Computed values

| Crystal | System | Functional | Remark | Result |
|---|---|---|---|---|
| monolayer MoS2 capped with amorphous HfO2 | O atom (bonded to 2 Hf at 1.94 to 1.99 Å with an angle of 110°; 0.0 Å from the defect's centre; 1.2 Å into the amorphous HfO2 from the interface) at an O dangling bond (backed by two Hf) (charge -1; 1.2 Å into the amorphous HfO2 from the interface) in a stack | r2SCAN ΔSCF on HSE06+D3(BJ) geometries | atoms' shifts narrowly missed their lab check; one small model of the interface | core-level O 1s binding-energy shift (relative to the same atom without the defect) -2.49 eV |
| underdense amorphous InGaZnO4 of density 4.75 g/cm³ | O atom (neighbours Ga at 1.81 Å (which has 4 O), Zn at 2.03 Å (4 O), In at 2.12 Å (4 O); 3.02 Å from the defect) at an O vacancy holding one H (charge +1; as H on metal; the missing O was bonded to 1 In and 2 Ga; nearest metals In at 2.0 Å, Ga at 2.7 Å, Ga at 2.9 Å, Zn at 3.2 Å and Zn at 3.3 Å) | HSE06 ΔSCF on r2SCAN geometries | not checked against measurements; a learned potential made the glass; includes a lasting rearrangement of the glass; without the cell's charged background, about 0.2 eV higher per unit of positive charge | core-level O 1s binding-energy shift (relative to its element's mean in the defect-free film) -0.31 eV |
| non-crystalline ZrO2 layer over a non-crystalline Al2O3 underlayer | O atom (bonded to 1 H at 1.00 Å and 2 Al at 1.80 to 1.82 Å; bonded to the added H; 2.9 Å into the amorphous Al2O3 from the interface) at interstitial H (charge +1; 2.2 Å into the amorphous Al2O3 from the interface) in a stack | HSE06 ΔSCF | atoms' shifts narrowly missed their lab check; one small model of the interface; includes a wider rearrangement of the stack | core-level O 1s binding-energy shift (relative to the same atom without the defect) 1.98 eV |
| amorphous In-Zn oxide (In:Zn = 1:3) | O atom (neighbours Zn at 1.96 Å (which has 4 O), Zn at 2.08 Å (4 O), In at 2.12 Å (6 O), In at 2.37 Å (5 O); 2.51 Å from the defect) at interstitial H (charge -1; as H on metal; nearest metals Zn at 1.7 Å, In at 1.9 Å, Zn at 2.6 Å, Zn at 2.8 Å and Zn at 3.2 Å) | r2SCAN ΔSCF | not checked against measurements; a learned potential made the glass; usually not the lowest form at this charge; without the cell's charged background, about 0.2 eV higher per unit of positive charge | core-level O 1s binding-energy shift (relative to its element's mean in the defect-free film) -0.57 eV |
| Si(100)-(2×1), with one OH and one H on each dimer, and every OH on the same side of the row | O atom (bonded to 2 Si of the surface) of reacted N2O (split into N2 (with no bond to the surface) and O (on Si)), coverage 0.85 per nm² | PBEsol ΔSCF on r2SCAN+rVV10 geometries | not checked against measurements; other products may be lower | core-level O 1s binding-energy shift (relative to O bonded to N in gaseous N2O) -6.04 eV |
| amorphous Al2O3 on amorphous SiO2 | O atom (bonded to 4 Al at 1.75 to 2.28 Å; 2.1 Å from the defect's centre; 5.5 Å into the amorphous Al2O3 from the interface) at an O vacancy (charge +2; 4.4 Å into the amorphous Al2O3 from the interface) in a stack | PBEsol ΔSCF on HSE06 geometries | atoms' shifts narrowly missed their lab check; one small model of the interface; includes a wider rearrangement of the stack; not converged with the cell's size | core-level O 1s binding-energy shift (relative to the mean line inside the amorphous Al2O3 without the defect) 0.86 eV; initial-state part of the O 1s shift (relative to the mean line inside the amorphous Al2O3 without the defect) 1.22 eV |
| AlN | sulfur-on-nitrogen substitution adjacent to an oxygen-on-nitrogen substitution (S_N–O_N), charge 0, atom: O with 3 Al at 1.76 to 1.88 Å, part of the defect | PBEsol ΔSCF on r2SCAN geometries | such values missed their lab check | core-level O 1s binding-energy shift (relative to O on N's site at charge +1) -2.59 eV |
| (101) surface of α-cristobalite SiO2 with a single-silanol density of 4.9 nm⁻² | O atom (in Cl3H2HfO3Si; bonded to H and Hf; accepting an H bond from O; one of 2 alike) of the adsorbed product of the step Hf-O-H* + SiCl4 → Hf-O-SiCl3* + HCl (earlier: HfCl4 binds at O-H and loses Cl as HCl, then H2O replaces the grafted group's Cl with OH, releasing HCl (three times)), 0.61 nm⁻² coverage | HSE06 ΔSCF on r2SCAN+rVV10 geometries | not checked against measurements; the product may have lower forms | core-level O 1s binding-energy shift (relative to O bonded to 2 H in gaseous H2O) -2.02 eV |
| non-crystalline Al2O3 layer over a non-crystalline InGaZnO4 underlayer | O atom (bonded to 1 H at 0.97 Å, 1 Ga at 1.86 Å and 1 Al at 2.06 Å; bonded to the added H; 0.7 Å into the amorphous InGaZnO4 from the interface) at an O vacancy with added 2 H (charge +4; 1.8 Å into the amorphous InGaZnO4 from the interface) in a stack | PBEsol ΔSCF on HSE06 geometries | atoms' shifts narrowly missed their lab check; one small model of the interface; includes a wider rearrangement of the stack; atoms move off their sites; the passivant doesn't stay bonded at the defect; the defect has rebonded away from its first site | core-level O 1s binding-energy shift (relative to the mean line inside the amorphous InGaZnO4 without the defect) 2.77 eV; initial-state part of the O 1s shift (relative to the mean line inside the amorphous InGaZnO4 without the defect) 1.61 eV; final-state (screening) part of the O 1s shift (relative to the mean line inside the amorphous InGaZnO4 without the defect) 1.16 eV |
| amorphous In-Ga-Zn oxide (In:Ga:Zn = 2:1:1) | O atom (neighbours In at 2.01 Å (which has 5 O), In at 2.12 Å (4 O), In at 2.15 Å (6 O); 3.02 Å from the defect) at an O vacancy (charge 0; the missing O was bonded to 3 In and 1 Ga; nearest metals In at 1.8 Å, Ga at 1.9 Å, In at 2.6 Å, In at 3.4 Å and In at 3.6 Å) | r2SCAN ΔSCF | not checked against measurements; a learned potential made the glass | core-level O 1s binding-energy shift (relative to its element's mean in the defect-free film) -0.60 eV |
| amorphous SiO2 on amorphous InGaZnO4 | O atom (bonded to 1 Si at 1.65 Å, 1 Ga at 1.96 Å and 1 Zn at 2.03 Å; 0.5 Å into the amorphous InGaZnO4 from the interface) in a stack | r2SCAN ΔSCF on HSE06 geometries | atoms' shifts narrowly missed their lab check; one small model of the interface | core-level O 1s binding-energy shift (relative to the mean line inside the amorphous InGaZnO4) 1.31 eV |
| hydroxylated α-Al2O3(0001) surface with 15.3 bridging OH groups per nm² | O atom (bonded to C and Hf) of intact adsorbed Hf(OMe)4, 0.73 nm⁻² coverage | PBEsol ΔSCF on r2SCAN+rVV10 geometries | not checked against measurements | core-level O 1s binding-energy shift (relative to O bonded to C and Hf in gaseous Hf(OMe)4) -2.32 eV |